Simulation summary

According to HSE06 on r²SCAN geometries, an O atom (bonded to 2 In and 2 Ga; 3.09 Å from the defect) at an O vacancy (charge 0; the missing O was bonded to 1 Ga and 3 Zn; nearest metals Ga at 1.5 Å, Zn at 1.5 Å, Zn at 2.6 Å, Zn at 2.7 Å and Ga at 3.6 Å) in amorphous-phase InGaZnO$_4$ (remark: such values missed their lab check; a learned potential made the glass; the sign means little, as η is near 1) has a C_Q(¹⁷O) of 2.07 MHz.